Simulation summary

According to DFT (r2SCAN), GaCaAs in Pnma, #62 has an E_form of -0.93 eV/atom. At the r2SCAN+rVV10 level, GaYK2I6 in R3, #146 shows an E_form of -1.36 eV/atom. According to r2SCAN+rVV10, Rb3K2NaBr6 in C2/m has an E_form of -1.93 eV/atom. According to DFT (r2SCAN), IrRh5Fe2 in I4/mmm, #139 has an E_form of -0.10 eV/atom.